crystal & space group & case & theory & result & observed \\
\hline
ordered Sn₀.₄Ge₀.₂Si₀.₄ & R3m, #160 & - & PBE & heat of formation 0.20 eV per atom & - \\
CuAu-I ordered GaInAs2 & P-4m2 & at 1.5 GPa & HSE06 & theoretical VBM–CBM gap 0.80 eV & Ga0.5In0.5As (alloy, F-43m) at ambient pressure: band gap 0.75 eV \\
ordered Hg₀.₅Zn₀.₅Se₀.₅Te₀.₅ & R3m, #160 & -1% uniaxial strain along [0001] & Stillinger-Weber (force field) & frequency of the lowest Γ-point optical mode (negative values denote imaginary frequencies) 56.56 cm^-1 & - \\
IrHf₂NbO₈ & Cmm2, #35 & - & r²SCAN & heat of formation -2.91 eV per atom & - \\
AgBSi & P63/mmc & - & PBE & density of states N(E) averaged over approximately EF ± 0.2 eV 0.144 states/eV per atom & - \\
Ga2Al2N3Sb & Pm & - & PBEsol+D3 & density of states N(E) averaged over approximately EF ± 0.2 eV 0.096 states/eV per atom & - \\
Cs2PtBr3F3 & Fmm2 & - & PBE0 & theoretical smallest direct gap 3.697 eV & - \\
InScO₃ & R3c, #161 & at 5 GPa & PBEsol & conduction-band effective mass 0.40 m₀ & - \\
HfGeTi2O8 & P422 & - & PBE & lattice parameter a 5.000 angstrom; c-axis length 4.871 angstrom; ρ 6.475 g/cm3; ⟨dNN⟩ 1.931 angstrom & - \\
ordered Ga₀.₅Al₀.₅N & P3m1, #156 & - & GW (G0W0 from PBE) & theoretical VBM–CBM gap 4.13 eV & - \\
ordered ZnGe₀.₅Si₀.₅N₂ & Pc, #7 & -1.2% uniaxial strain along [001] & PBEsol & energy relative to the unstrained structure 1.432 meV per atom; uniaxial stress σ (positive in tension) -3.417 GPa & - \\
Cd2TiSiO6 & Fm-3m & - & HSE06 & theoretical smallest direct gap 2.215 eV & - \\